Simulation summary

When orthorhombic RbNiPO4 (Pna21, orthorhombic) is calculated with a study of an altermagnet's splitting in HSE06 (with r2SCAN+U's k-mesh correction) (remark: from a coarse k-mesh), the average altermagnetic spin splitting (HSE06) is 0.015 eV.
When orthorhombic FeOF (Pmn21, orthorhombic) is calculated with a study of an altermagnet's splitting in HSE06 (with PBEsol's k-mesh correction), the average altermagnetic spin splitting (HSE06) is 0.096 eV.
When orthorhombic CrThS3 (Pnma, orthorhombic) is calculated with a test of r2SCAN's magnetic order (no splitting calculated), the average altermagnetic spin splitting (HSE06) is 0.000 eV.
When Ag2NiCl4 (Cmmm) is calculated with a test of r2SCAN+U's magnetic order (no splitting calculated), the average altermagnetic spin splitting (HSE06) is 0.000 eV.
When monoclinic KCu2ClF5 (Cc, monoclinic) is calculated with a study of an altermagnet's splitting in HSE06 (with r2SCAN's k-mesh correction) (remark: from a coarse k-mesh), the average altermagnetic spin splitting (HSE06) is 0.217 eV.
When La2CrRuO6 (P21/c) is calculated with a test of r2SCAN's magnetic order (no splitting calculated), the average altermagnetic spin splitting (HSE06) is 0.000 eV.
We ran a test of r2SCAN+U's magnetic order (no splitting calculated) on VO2(M1) and found that its average altermagnetic spin splitting (HSE06) is 0.000 eV.
We ran a study of an altermagnet's splitting in HSE06 (with r2SCAN's k-mesh correction) on Ba3Fe3O7 (C2/c) (remark: from a coarse k-mesh) and found that its average altermagnetic spin splitting (HSE06) is 0.045 eV.